Calculated properties

formula	system	method	remark	result
formation of CHCHCHC* and adsorbed atomic carbon from CCHCHCHC* on iridium (111) precovered with N at an areal density of 3.9 at./nm²	1.03 nm² cell	harmonic transition-state theory on optB88-vdW//rev-vdW-DF2	the same calculation in rev-vdW-DF2 missed its lab check on clean surfaces' barriers; the barrier may be too high, as the path starts above the reactants' lowest state; the saddle has no imaginary mode on a rigid slab; the layer rearranges into a higher form than its reference, and a lower one may exist	log10(k_f/s⁻¹) at 200 °C -6.6; log10(k_f/s⁻¹) at 300 °C -3.3; log10(k_f/s⁻¹) at 400 °C -0.9; 300 °C reverse rate constant per site at unit coverages, log10(k/s⁻¹) 9.0
reaction Rh(acac)3* → Rh(CH3C(O)CHC(CH2)O)(acac)2* + H* on Rh(211) precovered with 5.6 NH per nm²	1.78 nm² cell, acac: acetylacetonate	harmonic transition-state theory on rev-vdW-DF2	this method missed its lab check on clean surfaces' barriers; may be too fast, as any rise to the separated fragments isn't counted	log10(k_f/s⁻¹) at 200 °C 5.8; log10(k_f/s⁻¹) at 300 °C 6.8; log10(k_f/s⁻¹) at 400 °C 7.5